| Compound | Symmetry | Case | Method | Remark | Result |
|---|---|---|---|---|---|
| Mg4Co7P6 | Im-3m | (111) surface | RPBE | - | DFT (RPBE) adsorption energy for O* -0.05 eV; CO adsorption energy (RPBE) -1.48 eV; ΔE(*O) − ΔE(*CO) (GGA-RPBE) 1.43 eV |
| hexagonal Co3Ga | P63/mmc, hexagonal | (10-10) surface plane | RPBE | - | DFT (RPBE) adsorption energy for O* 0.38 eV |
| orthorhombic Nb7Co6Pt2Au4Hg2Sn7 | Amm2, orthorhombic | (001) surface plane | RPBE | - | DFT (RPBE) adsorption energy for O* 2.28 eV; OOH adsorption energy (RPBE) 4.21 eV; ΔE(*O) − ΔE(*OOH) (GGA-RPBE) -1.93 eV |
| CeNiRhAs2 | P4/nmm | (101) surface | RPBE | - | DFT (RPBE) adsorption energy for O* -1.39 eV; CO adsorption energy (RPBE) -0.73 eV; ΔE(*O) − ΔE(*CO) (GGA-RPBE) -0.66 eV |
| tetragonal Mn2FePt5 | P4/mmm, tetragonal | (112) surface plane | RPBE | - | DFT (RPBE) adsorption energy for O* 0.23 eV |
| orthorhombic Cu3SeI2 | Imm2, orthorhombic | (010) surface plane, slab: large | RPBE | relaxed again to a volume 9% larger than its try's | DFT (RPBE) adsorption energy for O* 2.22 eV; OOH adsorption energy (RPBE) 4.49 eV; ΔE(*O) − ΔE(*OOH) (GGA-RPBE) -2.27 eV |
| LiNi5Sn3 | Cmcm | (110) surface | RPBE | - | DFT (RPBE) adsorption energy for O* 0.00 eV |
| orthorhombic Nb7Co6Au6Hg2Sn7 | Amm2, orthorhombic | (001) surface plane | RPBE | - | DFT (RPBE) adsorption energy for O* 2.22 eV; OOH adsorption energy (RPBE) 4.15 eV; ΔE(*O) − ΔE(*OOH) (GGA-RPBE) -1.94 eV |